Simulation summary

According to PBEsol, ordered SnSe₀.₅S₀.₂₅Te₀.₂₅ (space group #65) has a lowest optical phonon at the zone centre (negative if imaginary) of 24.55 cm⁻¹.